Computed values

ZrTiN₂ (P4/mmm); GGA-PBE; enthalpy of formation -1.68 eV/atom
Hf4ZrN5 (I4/m), Cl substituting for N (next to 5 Hf and 1 Zr), 20% Cl; rev-vdW-DF2; N(E) within ~0.4 eV of EF 0.324 states/eV per atom